Computed values

Hf3TiNi4Sn4 in P-43m / SCAN (remark: doubtful: it includes the strain energy of another functional's geometry) / ΔH_mix relative to HfNiSn (F-43m) and TiNiSn (F-43m): 7.154 meV per atom